crystal & space group & theory & remark & formation energy from the elements [eV atom⁻¹] \\
\hline
orthorhombic Na₃SbS₂Se₂ & Fmm2, no. 42 & r2SCAN+D3(BJ)-ATM & - & -0.95 \\
monoclinic RbLiZnS₂ & C2/c, no. 15 & DFT (r2SCAN) & - & -1.31 \\
HgHfCl6 & R-3 & SevenNet-0+D3(BJ) (machine-learned potential) & - & -1.52 \\
trigonal VZr₃Ti₂N₆ & P3̄m1, no. 164 & DFT (PBEsol) & - & -1.74 \\
monoclinic Ta₂CrMnCo₂ & C2/m, no. 12 & DFT (PBEsol) & - & -0.24 \\
GaGe2Sb & I-42d & DFT (LDA) & - & 0.03 \\
tetragonal MgTaSb & P4/nmm, no. 129 & hybrid DFT (HSE06) & - & -0.26 \\
tetragonal CaMg₅N₂Bi₂ & I4/mmm, no. 139 & DFT (LDA) & - & -0.78 \\
tetragonal ZnAg₃Zr₄Bi₄ & I4mm, no. 107 & r2SCAN+SOC & - & -0.19 \\
Ga5As4Sb & Imm2 & PET-OMAD-S (machine-learned potential) & - & -0.26 \\
monoclinic Cu₂ZnSnSeTe₃ & Cm, no. 8 & r2SCAN-L & doubtful: it includes the strain energy of another functional's geometry & -0.29 \\
orthorhombic Ti₂MnVPt₄ & Cmmm, no. 65 & DFT (PBEsol) & doubtful & -0.72 \\